Simulation summary

amorphous In-Ga-Zn oxide (In:Ga:Zn = 2:1:3), hydroxyl's O at interstitial H (charge +1); DFT-r2SCAN (remark: such values missed their lab check; a learned potential made the glass; some sites include a lasting rearrangement of the glass); mean abs(C_Q) of ¹⁷O over 8 sites 4.79 MHz; 8-site minimum of the magnitude of C_Q = eQV_zz/h for O-17 2.87 MHz; ¹⁷O NMR quadrupolar coupling magnitude abs(C_Q), highest of 8 sites 6.22 MHz; ¹⁷O C_Q magnitude std. dev. (1σ, 8 sites) 1.05 MHz
a-InGaZnO4 (cooling rate 3 K/ps), O atom (bonded to 2 In, 1 Ga and 1 Zn; 3.17 Å from the defect) at an O vacancy (charge +2; the missing O was bonded to 1 In, 2 Ga and 1 Zn; nearest metals In at 2.2 Å, Zn at 2.4 Å, Ga at 2.5 Å, Ga at 2.8 Å and In at 3.1 Å); DFT-r2SCAN (remark: such values missed their lab check; a learned potential made the glass); NQCC C_Q for ¹⁷O 4.21 MHz; quadrupolar asymmetry parameter η_Q 0.29
Pca2₁ Hf0.5Zr0.5O2:N (3.12% anion-site substitution, 1.56% of O sites vacant for charge compensation), zero stress, one Hf16Zr16O61N2 SQS supercell, coherent switching path through the t-phase; DFT-PBEsol (remark: not checked against measurements); transition-state energy for polarization switching, relative to the initial polar state 47.9 meV per formula unit; ΔE between final and initial polarization states, E_final − E_initial, with dopants kept on their original sites 11.2 meV per formula unit; switched charge density along c divided by two (P_s) 50.1 μC cm⁻²
Al on Zr's site in a stack of monoclinic ZrO2(010) between TiN(001) electrodes with 5.5 more O per nm², monoclinic ZrO2 region, 3.4 Å away from the last atomic plane of the electrode at interface 1, bonded to 7×O, 9.2×10¹³ cm⁻²; DFT-HSE06 (remark: one site in one model; the defect moves or rebonds away from this site); defect-to-electrode electron transfer (Bader charge analysis) -0.37; Bader partial charge of Al 2.58 e
nitrided SiO2 film on the polar 4H-SiC surfaces, Si atom (bonded to 1 O at 1.62 Å, 2 N at 1.75 to 1.76 Å and 1 Si at 2.32 Å; 1.4 Å from the defect's centre; 2.0 Å into the amorphous SiO2 from the interface at the Si face (0001) of 4H-SiC) at an O vacancy (charge 0; 3.0 Å into the amorphous SiO2 from the interface at the Si face (0001) of 4H-SiC) in a stack; PBEsol ΔSCF on HSE06 geometries (remark: atoms' shifts narrowly missed their lab check; one small model of the interface; the frozen core made Si's shifts 12% too large in test molecules); Si 2p core-level shift relative to the same atom in the defect-free structure -0.82 eV; Si 2p core-level shift in the initial-state approximation, with respect to the same atom in the absence of the defect -0.48 eV; final-state component of the Si 2p CLS vs. the same atom in the defect-free cell -0.34 eV
a-Al2O3 slab with 7.2 surface OH per nm², reaction O-H* + AsH3 → O-AsH2* + H2, 1.11 nm² slab cell, gas phase at 10 Pa; transition-state theory on ωB97M-V//r²SCAN+rVV10 (remark: r2SCAN+rVV10 missed its lab check on sticking probabilities; a lower path may exist; one patch of a glass that a learned potential made; the slab has a lower form); activation energy for reaction out of the adsorbed state from the Arrhenius equation at 250 °C 2.07 eV; decadic logarithm of the rate coefficient in s⁻¹ for reaction out of the adsorbed state at 250 °C -8.8; log10 of the reactive uptake coefficient at 250 °C -21.0
aminated monoclinic HfO2(001), with 3.8 bridging NH2 and 3.8 bridging OH per nm², etch step *Hf + *OH + HF(g) + H2O(g) → *Hf-F + H2O(g) + H2O(g) (HF turning OH into H2O, with H2O as the proton's relay), 1.06 nm² surface cell; r²SCAN+rVV10 (remark: the surface is metastable, as it has a lower form); Hf-F separation at the saddle point (bond formed in the reaction) 2.20 Å; O-H distance at the transition state (a bond that the reaction forms, shorter of two) 1.13 Å; O-H distance at the transition state (a bond that the reaction forms, longer of two) 1.32 Å; fluorine-hydrogen distance in the transition-state geometry, for the bond that breaks 1.23 Å; oxygen-hydrogen distance in the transition-state geometry, for the bond that breaks 1.13 Å; O-Hf interatomic distance at the saddle point, shorter of two bonds the reaction breaks 2.22 Å
Al-substituted 4H-SiC (P63mc, 6.25% of Si atoms replaced, dopant density 3.0×10²¹ cm⁻³), neutral dopants periodically arranged on hexagonal sites (4 C neighbors, symmetry 3m), undoped lattice constants from r2SCAN, SOC omitted; LAK on r²SCAN geometries (remark: not checked against measurements; another form is close in energy, and other methods may prefer it); hole Fermi energy (E_v − E_F) with the acceptors replaced by host atoms and their holes compensated by jellium 0.336 eV
e + GaCl(NH2) → NH2 + GaCl+ + 2e (dissociative ionization, gas phase); r²SCAN-D4//ωB97X-D3(BJ) (remark: not checked against measurements); thermochemical threshold E_th(0 K) 11.24 eV
splitting of the silicon–hydrogen bond of Si(GeH3)2F–H (a cluster mimicking SiGe) by solvent water, microsolvated by 3 additional waters, in pure water, associative channel; LC-ωPBE-D3(BJ)/SMD//B3LYP-D4 (remark: this method missed its lab check; the change with temperature is unreliable); log10 of the per-bond transition state theory rate in s⁻¹ at 80 °C in pure H2O 0.1; log10 of the per-bond transition state theory rate in s⁻¹ at 160 °C in pure H2O 0.9
sublimation Zn2(C5H11N2)4(s) → Zn2(C5H11N2)4(g) (C5H11N2 has SMILES C=C(C)[N-]N(C)C), molecules packed in space group P21, Z(primitive) = 2; rev-vdW-DF2 (remark: this method missed its lab check on differences between like compounds; this functional's sublimation energies depend on the pseudopotentials); magnitude of the static lattice energy (vibrations neglected) 150.1 kJ/mol; sublimation enthalpy at 298 K, estimated as the static lattice energy magnitude minus 2RT 145.1 kJ/mol; intermolecular cohesive energy (molecules fixed in their crystal conformation) 157.9 kJ/mol; ΔE_intra (crystal conformation → relaxed gas-phase conformation) -7.8 kJ/mol
gaseous Co(OMe), name: methoxocobalt; ωB97M-V//ωB97X-D3(BJ) (remark: a ground state's spin is unsure; spin-contaminated; not a one-electron transition, so may not be a spectrum's first strong band); Co 3d character of the orbital vacated on vertical ionization 91 %; O 2p character of the orbital vacated on vertical ionization 7 %; RMS radius of the orbital vacated by vertical ionization 0.9 Å
isolated neutral Br–Re atom pair, lowest electronic state found, unrestricted calculation; scalar-relativistic r²SCAN; ⟨S^2⟩ at 0.35 Å separation 2.01; ⟨S^2⟩ at 0.4 Å separation 2.01; ⟨S^2⟩ at 0.45 Å separation 2.02; ⟨S^2⟩ at 0.5 Å separation 2.05; ⟨S^2⟩ at 0.6 Å separation 2.02; ⟨S^2⟩ at 0.7 Å separation 2.01
gas-phase ligand-exchange reaction Si(OCH3)4 + AlH3 → SiH(OCH3)3 + AlH2(CH3O); PBE0-D3(BJ)//ωB97X-D3(BJ) (remark: not checked against measurements; the saddle lies below the separated products); activation enthalpy ΔH‡ at 298 K for the singlet pathway from isolated reactants -33.4 kJ/mol
TaCl5 adsorbed on a bare TiSi2 (C54) (001) slab, not dissociated, surface concentration 0.64E14 cm-2; r²SCAN+rVV10 (remark: not checked against measurements; the thin slab distorts; the surface is metastable, as it has a lower form; at best metastable, as a reacted form is lower in r2SCAN+rVV10); energy of adsorption, negative when adsorption is favorable -5.10 eV
zinc blende ZnO with Be on 41.7% of the cation sites, stress-free, one quasi-random Zn28Be20O48 cell; r²SCAN+rVV10 (remark: not checked against measurements); total energy relative to the wurtzite structure -9.6 meV per formula unit
a 4-atom Pt cluster on Cu(100), lowest flat-lying form; r²SCAN+rVV10; r_min(Pt-Pt) within the cluster 2.56 Å; d_min to surface Cu 2.44 Å; net Bader charge of the cluster -1.60 e; Σm_Hirshfeld over the cluster atoms (spin only) 0.0 μB; adhesion energy from a single-point free-cluster reference at the supported geometry (positive if bound) 14.20 eV
gas-phase dissociation GeCl3(NHMe)⁻ → GeCl3 + NHMe⁻; ωB97M-V//ωB97X-D3(BJ) (remark: not checked against measurements); reaction energy for dissociation at 0 K 4.36 eV
Mo(110) with an adsorbed PhEt layer, 1.75 nm² cell, PhEt: ethylbenzene; r²SCAN+rVV10//rev-vdW-DF2 (remark: not checked against measurements; a forced packing, past saturation); integral adsorption energy per adsorbate at 2.9 nm⁻² (negative if bound) -2.16 eV
a-SiC:H with 42 at.% H (modeled as Si40C44H60), one He atom, most favorable site in one cell, center to nearest glass atom 2.31 Å before insertion, shortest contact after insertion 2.35 Å for He–H; PBE0-D3(BJ) on r²SCAN+rVV10 geometries (remark: not checked against measurements; the glass is a bond-switching model); incorporation energy relative to the isolated gas species (negative if bound) -0.01 eV
HfO2/SiO2 on Si(001) (model 2), Si atom (bonded to 1 O at 1.72 Å and 2 Si at 2.40 Å; 0.0 Å from the defect's centre; 0.2 Å into the Si from the Si/SiO2 interface at the channel's upper face) at a Si dangling bond (backed by two Si and one O) (charge -1; 0.2 Å into the Si from the Si/SiO2 interface at the channel's upper face) in a stack; HSE06 ΔSCF (remark: atoms' shifts narrowly missed their lab check; one small model of the interface; the frozen core made Si's shifts 12% too large in test molecules); Si 2p core-level shift relative to the same atom in the defect-free structure -1.68 eV
aqueous [Pt(C2H7NO)(H2O)2]²⁺, square planar, singlet, ligand bound by 1 alcohol OH and 1 amine N, protonated at coordinated alcohol O; ligand, in any protonation state: ethanolamine; ωB97M-V/SMD//B3LYP-D4 with 12 explicit outer waters; total IAO charge on the outer water molecules 0.57 e
transition state of the gas-phase reaction Hf(N(CH3)2)3Cp + HOSiH2OSiH2OH → Hf(OSiH2OSiH2OH)(N(CH3)2)3 + CpH, singlet path; path: proton relay through the neighboring OH; second reactant: a molecular model of a pair of neighbouring silanols; surface modeled: silica; ωB97X-D3(BJ); length of the forming Hf–O bond 2.13 Å; Mayer's bond order for the nascent hafnium-oxygen bond 0.56; length of the forming H–C bond 1.50 Å; Mayer's bond order for the nascent hydrogen-carbon bond 0.42; length of the forming H–O bond 1.07 Å; Mayer's bond order for the nascent hydrogen-oxygen bond 0.69
process H2O2 + InCl2(PH2)(H2O) → H2O + InCl2(OPH2)(H2O) in the aqueous phase, undissociated solutes at 1 mol L⁻¹ in pure water, no explicit solvent molecules; ωB97M-V/SMD//B3LYP-D4 (remark: checked against only a few measurements); Gibbs free energy of reaction at 25 °C -284.4 kJ/mol; E_el(products) − E_el(reactants) -301.2 kJ/mol